At the r2SCAN meta-GGA level, Al$_3$Ag$_2$NiZr$_2$Hf (space group Amm2) shows an average QTAIM charge of Hf of 1.51 e, an average QTAIM charge of Zr of 1.50 e, an average QTAIM charge of Ni of -2.81 e, an average QTAIM charge of Ag of -2.24 e and an average QTAIM charge of Al of 0.93 e.

At the r2SCAN meta-GGA level, Zn$_4$MgLa$_2$Ge$_3$ (space group P$\bar{4}$m2) shows an average QTAIM charge of La of 1.42 e, an average QTAIM charge of Mg of 1.45 e, an average QTAIM charge of Zn of -0.33 e and an average QTAIM charge of Ge of -0.99 e.

According to r2SCAN meta-GGA, lacroixite (NaAlPO₄F) has an average QTAIM charge of Na of 0.89 e, an average QTAIM charge of Al of 2.63 e, an average QTAIM charge of P of 3.90 e, an average QTAIM charge of O of -1.63 e and an average QTAIM charge of F of -0.91 e.

According to r2SCAN meta-GGA, GaLuF$_6$ (space group Fm$\bar{3}$m) has an average QTAIM charge of Lu of 2.41 e, an average QTAIM charge of Ga of 2.25 e and an average QTAIM charge of F of -0.78 e.

According to r2SCAN meta-GGA, AlCaSiH (space group P3m1) has an average QTAIM charge of Ca of 1.44 e, an average QTAIM charge of Al of 1.90 e, an average QTAIM charge of Si of -2.48 e and an average QTAIM charge of H of -0.86 e.

At the r2SCAN+rVV10 level, Sn$_3$NaSbTe$_5$ (space group R3m) shows an average QTAIM charge of Na of 0.84 e, an average QTAIM charge of Sn of 0.69 e, an average QTAIM charge of Sb of 0.66 e and an average QTAIM charge of Te of -0.71 e.

At the r2SCAN+rVV10 level, C$_{15}$H$_{13}$N$_3$O$_4$ (space group P2$_1$) shows an average QTAIM charge of C of 0.21 e, an average QTAIM charge of H of 0.12 e, an average QTAIM charge of O of -0.85 e and an average QTAIM charge of N of -0.42 e.

According to r2SCAN meta-GGA, HgCuPO$_4$ (space group C2/m) has an average QTAIM charge of Cu of 1.23 e, an average QTAIM charge of Hg of 0.69 e, an average QTAIM charge of P of 3.86 e and an average QTAIM charge of O of -1.45 e.

According to r2SCAN+rVV10, Tl6SeBr2Cl2 (space group C2/m) has an average QTAIM charge of Tl of 0.60 e, an average QTAIM charge of Se of -0.91 e, an average QTAIM charge of Br of -0.65 e and an average QTAIM charge of Cl of -0.70 e.

According to r2SCAN+rVV10, Ga2AlTe3 (space group C2/m) has an average QTAIM charge of Ga of 0.26 e, an average QTAIM charge of Al of 1.87 e and an average QTAIM charge of Te of -0.79 e.

At the r2SCAN meta-GGA level, RhTiHf$_2$ (space group P4/mmm) shows an average QTAIM charge of Hf of 0.73 e, an average QTAIM charge of Ti of 0.37 e and an average QTAIM charge of Rh of -1.82 e.

At the r2SCAN meta-GGA level, CaMgAg (space group C2/m) shows an average QTAIM charge of Ca of 1.34 e, an average QTAIM charge of Mg of 0.74 e and an average QTAIM charge of Ag of -2.08 e.

According to r2SCAN+rVV10, AuCs$_6$I$_2$Br$_3$ (space group C2/m) has an average QTAIM charge of Cs of 0.82 e, an average QTAIM charge of Au of -0.79 e, an average QTAIM charge of I of -0.80 e and an average QTAIM charge of Br of -0.84 e.

According to r2SCAN meta-GGA, TaPd9Zn2 (space group P4/mmm) has an average QTAIM charge of Ta of 1.67 e, an average QTAIM charge of Pd of -0.31 e and an average QTAIM charge of Zn of 0.54 e.

According to r2SCAN meta-GGA, CrMo$_4$W$_5$ (space group P4/mmm) has an average QTAIM charge of W of -0.09 e, an average QTAIM charge of Mo of 0.05 e and an average QTAIM charge of Cr of 0.28 e.

At the r2SCAN meta-GGA level, RuNi$_3$La$_2$P$_4$ (space group P$\bar{4}$m2) shows an average QTAIM charge of La of 1.55 e, an average QTAIM charge of Ni of -0.04 e, an average QTAIM charge of Ru of -0.23 e and an average QTAIM charge of P of -0.69 e.

At the r2SCAN+rVV10 level, PbBiBS4 (space group P21) shows an average QTAIM charge of Pb of 1.10 e, an average QTAIM charge of Bi of 1.34 e, an average QTAIM charge of B of 1.77 e and an average QTAIM charge of S of -1.05 e.

According to r2SCAN+U, Sr2Ti2O5 (space group Cmmm) has an average QTAIM charge of Sr of 1.57 e, an average QTAIM charge of Ti of 1.91 e and an average QTAIM charge of O of -1.39 e.

At the r2SCAN meta-GGA level, Ba2Al2Ge2P (space group C2/m) shows an average QTAIM charge of Ba of 1.31 e, an average QTAIM charge of Al of 1.70 e, an average QTAIM charge of Ge of -2.00 e and an average QTAIM charge of P of -2.02 e.

According to r2SCAN meta-GGA, Co$_2$Nb$_2$Mg (space group P4/mbm) has an average QTAIM charge of Mg of 1.51 e, an average QTAIM charge of Nb of 0.62 e and an average QTAIM charge of Co of -1.38 e.

According to r2SCAN+U, TiNdO$_3$ (space group Pnma) has an average QTAIM charge of Nd of 2.18 e, an average QTAIM charge of Ti of 2.04 e and an average QTAIM charge of O of -1.41 e.

According to r2SCAN+rVV10, CrSc$_2$Cs$_3$Se$_6$ (space group C2/m) has an average QTAIM charge of Cs of 0.76 e, an average QTAIM charge of Sc of 1.82 e, an average QTAIM charge of Cr of 1.31 e and an average QTAIM charge of Se of -1.20 e.

According to r2SCAN meta-GGA, Zr$_4$YbS$_8$ (space group R$\bar{3}$m) has an average QTAIM charge of Yb of 1.63 e, an average QTAIM charge of Zr of 2.06 e and an average QTAIM charge of S of -1.23 e.

According to r2SCAN+rVV10, RbFr$_2$H$_3$ (space group I4/mmm) has an average QTAIM charge of Fr of 0.75 e, an average QTAIM charge of Rb of 0.79 e and an average QTAIM charge of H of -0.76 e.